First-principles data

Sb_3 on one layer of hexagonal BN (h-BN), unreacted with the surface by r2SCAN+rVV10 (remark: this method missed its lab check) → energy of the heaped or upright form less the flat-lying form 0.13 eV
Ga vacancy near the interface of Al2O3 on GaN(0001), 6.1 Å into the GaN from interface 1, the Ga face, (0001), of GaN against Al2O3, at a site bonded to 4 N by HSE06 (remark: one site in one model; the defect moves or rebonds away from this site; this method missed its lab check; includes rebonding) → Franck–Condon (vertical) charge transition level, +4 → +3, above the GaN valence band edge 1.26 eV, ionic relaxation energy in charge state +3 after a vertical transition from charge state +4 1.17 eV, Franck–Condon (vertical) charge transition level, +3 → +4, above the GaN valence band edge -0.65 eV, ionic relaxation energy in charge state +4 after a vertical transition from charge state +3 0.74 eV, configuration-coordinate difference ΔQ between the +4 and +3 charge states 6.3 amu^½ Å